Simulation summary

At the r²SCAN+rVV10 level, a random alloy of Ge0.938Zn0.062Se [Pnma] shows a mean nearest neighbour distances (Ge–Se) of 2.56 Å and a mean nearest neighbour distances (Zn–Se) of 2.37 Å.